Simulation summary

tetragonal niobium phosphide (Nb3P) (I-4) by r²SCAN → magnetic moment per atom 0.0 μ_B/atom
Bi2GeTe4 (R-3m) by vdW-DF-cx → magnetic moment per atom 0.0 μ_B/atom
tetragonal EuZnSn3 intermetallic (I4mm) by r²SCAN+rVV10 → magnetic moment per atom 0.0 μ_B/atom
rhombohedral Fe2Co2Al intermetallic (R-3m) by r²SCAN → magnetic moment per atom 1.7 μ_B/atom
monoclinic Y8OsSi7O28 (Cm) by r²SCAN0 → magnetic moment per atom 0.0 μ_B/atom
Sc3Ir5Si2 (P4/mbm) by r²SCAN+rVV10 → magnetic moment per atom 0.0 μ_B/atom
monoclinic strontium cobalt tungstate (P21/c) by r²SCAN+U → magnetic moment per atom 0.0 μ_B/atom
hexagonal BaAg3Zn2 intermetallic (P6/mmm) by r²SCAN+rVV10 → magnetic moment per atom 0.0 μ_B/atom
orthorhombic lanthanum cobalt oxide (La3CoO7) (Cmcm) by r²SCAN → magnetic moment per atom 0.2 μ_B/atom
α-manganese molybdate by r²SCANh → magnetic moment per atom 0.0 μ_B/atom
pyrochlore Tl2Pt2O7 by r²SCAN+rVV10 → magnetic moment per atom 0.0 μ_B/atom
half-Heusler TiRhSb (F-43m) by r²SCAN → magnetic moment per atom 0.0 μ_B/atom
hexagonal vanadium nickel aluminum carbide (V64NiAl31C32) (P-6m2) by r²SCAN → magnetic moment per atom 0.0 μ_B/atom
triclinic platinum gallium tin oxide (PtGa15Sn8O32) (P1) by r²SCAN (remark: the magnetic order is undecided) → magnetic moment per atom 0.0 μ_B/atom
TiMnGa2 (P4/mmm) by r²SCAN → magnetic moment per atom 0.8 μ_B/atom
rhombohedral Ca2RhZn3 intermetallic (R-3m) by r²SCAN → magnetic moment per atom 0.0 μ_B/atom
rhombohedral gallium(II) sulfide (R3m) by HSE06+D3 → magnetic moment per atom 0.0 μ_B/atom
trigonal silver aluminum tantalum oxide (Ag8Al7TaO16) (P-3m1) by r²SCAN → magnetic moment per atom 0.0 μ_B/atom
cubic BaSrInSbO6 (F-43m) by r²SCAN+rVV10 → magnetic moment per atom 0.0 μ_B/atom
monoclinic lithium titanium vanadium oxide (Li4Ti5V3O16) (Cm) by r²SCAN+U → magnetic moment per atom 0.0 μ_B/atom
YMn8Fe4 (Cm) by r²SCAN → magnetic moment per atom 0.1 μ_B/atom
tetragonal Bi31FeO32Se16 (P4mm) by r²SCAN (remark: the magnetic order is undecided) → magnetic moment per atom 0.1 μ_B/atom
tetragonal strontium rhodium tin antimonide (SrRh2SnSb) (P4/nmm) by r²SCAN (remark: the magnetic order is undecided) → magnetic moment per atom 0.0 μ_B/atom
orthorhombic MgGa2GeN4 (Pmn21) by r²SCAN → magnetic moment per atom 0.0 μ_B/atom